With PET-MAD-S 1.6+D3(BJ) (machine-learned potential), we obtain for an iodine-on-selenium substitution (I_Se) (next to 4 Hg) in Hg2ZnSe3 (P3m1) (substitution level 1/12) a ΔE_sub of -0.20 eV. With BEEF-vdW, we obtain for Cu substituting for Ga in zinc-blende GaSb (F-43m) (1 in 16) (remark: doubtful) a ΔE_sub of 0.73 eV. Calculations on Ir substituting for Ru in half-Heusler VRuSb (F-43m) (1 in 8) with PET-OMat-S (machine-learned potential) yield a ΔE_sub of -0.52 eV. Calculations on Au substituting for Pt in Zr4PtGa3 (Pmm2) (1 in 4) with r2SCAN yield a ΔE_sub of 1.15 eV. With r2SCAN, we obtain for an indium-on-zinc substitution (In_Zn) (site 1 of 4) in Mg3HgZn4Te8 (P3m1) (substitution level 1/12) (remark: doubtful) a ΔE_sub of 0.93 eV. With mBEEF, we obtain for a lead-on-arsenic substitution (Pb_As) (4-fold site) in La2Rh4NiAs3 (C222) (substitution level 1/9) (remark: doubtful: it includes the strain energy of another functional's geometry) a ΔE_sub of 1.93 eV. Calculations on a lead-on-aluminum substitution (Pb_Al) in LaYAgAl (P4mm) (substitution level 1/8) with LDA (remark: doubtful: it includes the strain energy of another functional's geometry) yield a ΔE_sub of -0.45 eV. Calculations on a rhenium-on-manganese substitution (Re_Mn) in G-phase MnAl12 (substitution level 1/4) with HSE06 yield a ΔE_sub of -2.71 eV. Calculations on a bromine-on-oxygen substitution (Br_O) (4-fold site) in Zr3GeO8 (Fmm2) (substitution level 1/16) with PBEsol yield a ΔE_sub of 6.37 eV. With PBEsol, we obtain for a chlorine-on-selenium substitution (Cl_Se) (site 1 of 3) in La6BiSe5 (C2/m) (substitution level 1/15) a ΔE_sub of 0.65 eV. Calculations on Sb substituting for S (site 1 of 7) in Ta2Sn2S7Se (P3m1) (1 in 28) with optB88-vdW (remark: doubtful: it includes the strain energy of another functional's geometry) yield a ΔE_sub of 2.02 eV. With r²SCAN+SOC, we obtain for an arsenic-on-phosphorus substitution (As_P) (next to 3 Al and 1 Ga) in Ga2AlPSb2 (P1) (substitution level 1/6) (remark: doubtful: it includes the strain energy of another functional's geometry) a ΔE_sub of 0.00 eV. Calculations on a barium-on-calcium substitution (Ba_Ca) in CaTiNbIr2 (I-4m2) (substitution level 1/5) with PBEsol yield a ΔE_sub of 0.86 eV. With optB88-vdW, we obtain for a carbon-on-nitrogen substitution (C_N) (next to 3 Mo and 3 V) in TiVMo2N4 (P-6m2) (substitution level 1/16) (remark: doubtful: it includes the strain energy of another functional's geometry) a ΔE_sub of 1.62 eV. With MACE-MPA-0 (machine-learned potential), we obtain for a carbon-on-germanium substitution (C_Ge) (site 2 of 7) in Sn2Si5Ge7 (P1) (substitution level 1/14) a ΔE_sub of 1.31 eV. Calculations on an iodine-on-selenium substitution (I_Se) (site 4 of 4) in InGa2TeSe2 (P1) (substitution level 1/12) with PET-OMat-S+D3(BJ) (machine-learned potential) yield a ΔE_sub of 0.35 eV. With vdW-DF3-opt1, we obtain for a zirconium-on-indium substitution (Zr_In) in Bi2Te3-type In2Te3 (R-3m) (substitution level 1/14) (remark: doubtful: it includes the strain energy of another functional's geometry) a ΔE_sub of -1.37 eV. Calculations on Zn substituting for Cu in La2Pd2Cu (C2/m) (1 in 6) with r2SCAN yield a ΔE_sub of -0.57 eV. Calculations on Bi substituting for Sr in BaSr2Sc2O6 (I4/mmm) (1 in 6) with optPBE-vdW (remark: doubtful: it includes the strain energy of another functional's geometry) yield a ΔE_sub of 5.31 eV. Calculations on a sodium-on-hafnium substitution (Na_Hf) in Hf2ZrIr9 (P4/mmm) (substitution level 1/4) with vdW-DF-C09 (remark: doubtful: it includes the strain energy of another functional's geometry) yield a ΔE_sub of 5.62 eV. With HSE06, we obtain for a manganese-on-copper substitution (Mn_Cu) in Ru2NiCu (P4/mmm) (substitution level 1/9) (remark: doubtful: it includes the strain energy of another functional's geometry) a ΔE_sub of -2.68 eV. With r²SCAN+SOC, we obtain for a hafnium-on-scandium substitution (Hf_Sc) (site 3 of 3) in Sc5Pt4Sn (P4/mmm) (substitution level 1/20) (remark: doubtful: it includes the strain energy of another functional's geometry) a ΔE_sub of 0.79 eV. With PBEsol, we obtain for a cadmium-on-calcium substitution (Cd_Ca) in CaTl2O4 (Cmcm) (substitution level 1/6) a ΔE_sub of 4.34 eV. Calculations on a hafnium-on-tantalum substitution (Hf_Ta) (3-fold site) in hexagonal perovskite Ba5Ta4O15 (substitution level 1/4) with HSE06 (remark: doubtful: it includes the strain energy of another functional's geometry) yield a ΔE_sub of 1.95 eV. Calculations on a rhenium-on-strontium substitution (Re_Sr) (9-fold site) in Ruddlesden–Popper Sr3Ti2O7 (substitution level 1/12) with BLYP (remark: doubtful: it includes the strain energy of another functional's geometry) yield a ΔE_sub of 8.17 eV. Calculations on a ruthenium-on-indium substitution (Ru_In) in cubic InP (F-43m) (substitution level 1/16) with HSE06 (remark: doubtful: it includes the strain energy of another functional's geometry) yield a ΔE_sub of 1.91 eV. Calculations on a phosphorus-on-sulfur substitution (P_S) in CuIn2AsS2 (I-4m2) (substitution level 1/10) with PBEsol yield a ΔE_sub of 1.21 eV. With r2SCAN, we obtain for a lithium-on-magnesium substitution (Li_Mg) (site 2 of 2) in Mg2Cd4SeTe5 (Pmm2) (substitution level 1/4) a ΔE_sub of 1.24 eV. With r2SCAN, we obtain for a palladium-on-zinc substitution (Pd_Zn) in ZnTe (P6422) (substitution level 1/12) (remark: doubtful) a ΔE_sub of 1.00 eV. Calculations on a lead-on-indium substitution (Pb_In) in InGa2AlP4 (Pm) (substitution level 1/4) with r2SCAN yield a ΔE_sub of 1.99 eV. With LDA, we obtain for a calcium-on-tellurium substitution (Ca_Te) (6-fold site) in beta-As2Te3 (substitution level 1/21) (remark: doubtful: it includes the strain energy of another functional's geometry) a ΔE_sub of -0.07 eV. With r²SCAN-L, we obtain for a bismuth-on-titanium substitution (Bi_Ti) in Mg2TiO4 (P4122) (substitution level 1/4) a ΔE_sub of 7.89 eV.